Computed values

(110)-oriented Si slab with one Si-H bond per top atom, to which 4.8 HCl per nm² is then added, recoil ejection of Cl from the surface, 1.25 nm² slab at 0 K, outermost Cl launched along the outward normal, 1 bond to substrate Si by r2SCAN molecular dynamics (remark: this method missed its lab check on differences between elements' cohesive energies) => threshold recoil energy (at which the Cl leaves as Cl(SiH2)) 4.64 eV
(100)-oriented molybdenum with 10.1 × 10¹⁴ fluorine atoms/cm² added to its bare surface, recoil ejection of F from the surface, outermost F atom with 2 F-Mo bonds to the surface, recoil along the outward surface normal, 0.79 nm² cell, 0 K by r2SCAN molecular dynamics (remark: this method missed its lab check on differences between elements' cohesive energies; the fragment may still share charge with the slab where its flight was stopped) => threshold recoil energy 5.70 eV, ratio of the threshold recoil energy to the frozen-atom removal energy 1.04
(100)-oriented aluminum with 0.8 × 10¹⁴ fluorine atoms/cm² added to its bare surface, recoil ejection of F from the surface, outermost F atom with 2 F-Al bonds to the surface, recoil along the outward surface normal, 1.27 nm² cell, 0 K by r2SCAN molecular dynamics (remark: this method missed its lab check on differences between elements' cohesive energies; the fragment may still share charge with the slab where its flight was stopped) => threshold recoil energy 5.77 eV, ratio of the threshold recoil energy to the frozen-atom removal energy 1.10
restructured form of amorphous Al2O3 with F, recoil ejection of AlF from the surface, AlF with its bridging ligands kicked collectively along the outward normal, 4 Al–O + 1 Al–F + 1 F–Al bonds to the surface, Al depth 2.99 Å below the top atom, cell area 1.11 nm², 0 K by r2SCAN molecular dynamics (remark: not checked against measurements; a learned potential made the glass; the threshold for a recoil of one of its atoms alone could be quite different) => threshold recoil energy (at which the Al leaves as AlF2) 20.5 eV
bare amorphous HfO2, recoil ejection of Hf from the surface, kick along the outward normal to the Hf atom, which has 5 Hf-O bonds to the surface and lies 1.85 Å below the highest atom, 1.19 nm² cell at 0 K by r2SCAN molecular dynamics (remark: not checked against measurements; may be off, as the trajectory didn't conserve energy well; a weaker kick sends it skimming sideways, and might free it in the end; a learned potential made the glass) => threshold recoil energy (at which the Hf leaves as HfO2) 19.0 eV
Si0.5Ge0.5(100)-(2×1), with one H on each dimer atom, then modified (added HCl: 2.4 per nm²), recoil ejection of H from the surface, kick along the outward normal to the H atom, which has 1 H-Ge bond to the surface and lies 1.84 Å below the highest atom, 1.22 nm² cell at 0 K by r2SCAN molecular dynamics (remark: not checked against measurements) => threshold recoil energy 3.24 eV, ratio of the threshold recoil energy to the frozen-atom removal energy 1.02
(111)-oriented copper with 18.2 × 10¹⁴ nitrogen atoms/cm² added to its bare surface, recoil ejection of N from the surface, outermost N atom with 4 N-Cu bonds to the surface, recoil along the outward surface normal, 0.66 nm² cell, 0 K by r2SCAN molecular dynamics (remark: this method missed its lab check on differences between elements' cohesive energies; may be off, as the trajectory didn't conserve energy well) => threshold recoil energy 6.19 eV, ratio of the threshold recoil energy to the frozen-atom removal energy 1.11
reconstructed a-InGaZnO4 surface with OH, recoil ejection of OH from the surface, recoil group: whole OH, direction: outward normal, O-Zn bonds to surface: 2, depth of group's O below highest atom: 0.61 Å, cell: 1.16 nm², temperature: 0 K by r2SCAN molecular dynamics (remark: not checked against measurements; a learned potential made the glass; the threshold for a recoil of one of its atoms alone could be quite different) => threshold recoil energy 5.20 eV, ratio of the threshold recoil energy to the frozen-atom removal energy 1.06
GaAs(100)-(2×2), ending in As-S pairs, recoil ejection of S from the surface, kick along the outward normal to the S atom, which has 2 S-Ga and 1 S-As bonds to the surface and lies 0.35 Å below the highest atom, 1.28 nm² cell at 0 K by r2SCAN molecular dynamics (remark: not checked against measurements) => threshold recoil energy 7.07 eV, ratio of the threshold recoil energy to the frozen-atom removal energy 1.20
bare anatase TiO2(001), recoil ejection of O from the surface, 1.28 nm² slab at 0 K, O launched along the outward normal from 0.01 Å below the top atom, 2 bonds to substrate Ti by r2SCAN molecular dynamics (remark: not checked against measurements) => threshold recoil energy 9.92 eV, ratio of the threshold recoil energy to the frozen-atom removal energy 1.14
clean m-ZrO2(-111), recoil ejection of O from the surface, highest-lying O (2 O-Zr bonds to the surface) kicked 50° from the outward normal at a random open azimuth, 1.33 nm² in-plane cell, 0 K by r2SCAN molecular dynamics (remark: not checked against measurements; a weaker kick sends it skimming sideways, and might free it in the end) => threshold recoil energy 16.4 eV, ratio of the threshold recoil energy to the frozen-atom removal energy 1.74